DFT results

[AM05] Hf2V3Rh in R-3m: formation enthalpy = -0.4 eV per atom
[HSE06@PBE] KLaSn2O6 in P4/mmm, +2.4% uniaxial strain along [100], other dimensions held: calculated lowest direct band-gap energy E_dir = 3.443 eV
[SG4] CuMgAlSe3 in Cm, on the lattice of CuCdAlSe3: calculated E_g = 0.6 eV
[PET-OMAD-S (machine-learned potential)] monoclinic La₃In₂Ge₄ in C2/m: formation enthalpy = -0.6 eV per atom